Simulation summary

With HSE06+D3(BJ), we obtain for AgSbS$_{16}$F$_{6}$ (C2/c) (at 1.5 GPa) a lowest zone-centre optic mode frequency (negative when imaginary) of 29.43 cm⁻¹.
With rev-vdW-DF2, we obtain for Cu$_{2}$YAs$_{2}$Te$_{2}$O$_{4}$ (I4/mmm) a N(E) within ~0.4 eV of E$_{F}$ of 0.184 states/eV per atom.
Calculations on AlZr$_{3}$C (Pm$\bar{3}$m) (+0.5% biaxial strain in the (001) plane) with LAK yield a N(E) within ~0.2 eV of E$_{F}$ of 0.411 states/eV per atom.
Calculations on TaZr$_{4}$Ge$_{3}$ (I4/mcm) with PET-OMat-S (machine-learned potential) (remark: without LO-TO splitting) yield an ω$_{max}$(Γ) of 258 cm⁻¹.